{"compound": "polar orthorhombic (Pca21) HfO2 with Sc on 6.25% of the cation sites and compensating vacancies on 1.56% of the O sites", "system": "(001) film at -1% biaxial strain, one quasi-random Hf30Sc2O63 cell, single domain, axis 1 the long one and 3 along the polarization as counted from fluorite", "method": "r2SCAN+rVV10", "remark": "not checked against measurements", "piezoelectric constant d33,f of a clamped film (along its normal) [pm/V]": -2.30}
{"compound": "solid Mg(tmeda)(hfac)2", "system": "molecular crystal, space group C2/c, 2 formula units per primitive cell", "method": "rev-vdW-DF2", "density [g/cm³]": 1.626, "lattice constant along the unique axis [Å]": 14.535}
{"compound": "bare Mo(110) surface", "system": "bis(ethylcyclopentadienyl)ruthenium adsorbed on a full inhibitor layer of ethanol (bound by EtOH → C2H5O* + ½ H2; 5.9 per nm²), 1.54 nm² supercell", "method": "optB88-vdW//r2SCAN+rVV10", "remark": "not checked against measurements", "molecular adsorption energy (negative if bound) [eV]": -0.84}
{"compound": "bare Ru(0001)", "system": "H2 adsorbed on a full inhibitor layer of (dimethylamino)trimethylsilane (bound by SiMe3(NMe2) → SiC5H14N* + ½ H2; 1.9 per nm²), 1.57 nm² cell", "method": "rev-vdW-DF2//r2SCAN+rVV10", "remark": "r2SCAN+rVV10 missed its lab check on layers' densities and losses; includes a rearrangement of the surface; the adsorbed molecule has a nearly broken bond", "molecular adsorption energy (negative if bound) [eV]": -0.16}
{"compound": "second reaction intermediate of Si-Ge bond breaking in the wet etching of SiGe by aqueous OH⁻ (cluster model SiHF2-GeH3)", "system": "3 further explicit waters, etchant at 1 mol/L, associative path; at this point: with the bond broken and a new group on the center", "method": "B3LYP-D4/C-PCM", "Si-Ge distance (bond to the leaving group) [Å]": 4.950, "Si-O distance (new bond) [Å]": 1.593, "angle between the new bond and the bond to the leaving group [degrees]": 56}
{"compound": "TiCl4/fluorinated rutile-GeO2(110) (F_t 5.6 nm⁻², F_br 5.6 nm⁻²)", "system": "undissociated, 0.93 molecules/nm²", "method": "RPBE-D3//r2SCAN+rVV10", "remark": "not checked against measurements; depends on the slab's thickness", "adsorption energy (negative if bound) [eV]": -0.33}
{"compound": "adsorbed atomic Cu on the Al-terminated surface of (110)-oriented C2/m CuAl", "system": "ideal surface cut, minimum-energy termination, setting with β = 125°", "method": "r2SCAN meta-GGA", "remark": "this method missed its lab check on pure metals' adatoms; its lowest form is Cu on Al's site plus Al adatom; this ideal face wouldn't be stable in equilibrium", "migration barrier (along [1-10]) [eV]": 0.77, "activation energy of diffusion, formation plus migration (along [1-10], stoichiometric crystal at 300 °C) [eV]": 1.01, "saddle-point energy relative to the unreconstructed defect (along [1-10]) [eV]": 0.62}
{"compound": "HfO2(-111) (monoclinic, hydroxylated, terminal OH 2.3/nm², bridging OH 2.3/nm²)", "system": "tetrakis(dimethylamido)hafnium adsorbed, 10 Pa gas pressure, 1.31 nm² cell", "method": "transition-state theory on r2SCAN+rVV10", "remark": "not checked against measurements", "log10 of the equilibrium fractional coverage by the intact molecule, ignoring reactions (250 °C)": 0.0}
{"compound": "SiMe3Cl adsorbed on bare rutile TiO2(110)", "system": "coverage 0.87 per nm², intact", "method": "r2SCAN+rVV10", "remark": "at best metastable, as a reacted form is lower in r2SCAN+rVV10", "net Bader charge on the adsorbate [e]": 0.07, "vacuum level shift on adsorption [eV]": -1.00}
{"compound": "gaseous HfBr2", "method": "PBE0-D3(BJ)", "dipole moment [D]": 0.01, "HOMO energy [eV]": -6.15, "calculated HOMO-LUMO gap [eV]": 3.50, "zero-point energy [kJ/mol]": 3.0, "standard entropy at 298 K [J/(mol K)]": 322, "harmonic wavenumber of the strongest infrared band [cm-1]": 273}
{"compound": "GaInO4Zn", "space_group": "P2/m", "system": "Al on the Zn site, ordered-cation model, ground-state structure for each q", "method": "r2SCAN meta-GGA", "remark": "not checked against measurements", "relaxation volume (charge +1, Fermi level at the valence band top) [Å³]": -2.5, "relaxation volume (charge +1, Fermi level at the conduction band bottom) [Å³]": 0.7, "slope of the formation energy with tensile biaxial strain in the (001) plane (charge +1, Fermi level at the valence band top) [meV/%]": 116, "slope of the formation energy with tensile strain under uniaxial stress along [100] (charge +1, Fermi level at the valence band top) [meV/%]": 35}
{"compound": "tBuCOOH adsorbed on TiN(111), with a full layer of O in the places of the next N", "system": "undissociated, 1.08 molecules/nm²", "method": "r2SCAN+rVV10", "remark": "an idealized termination; at best metastable, as a reacted form is lower in r2SCAN+rVV10; a bond of the surface opens", "deformation energy of the surface [eV]": 1.48, "deformation energy of the adsorbate [eV]": 0.27, "interaction energy of the deformed adsorbate and surface [eV]": -2.69, "nonlocal dispersion term of the adsorption energy [eV]": -0.26}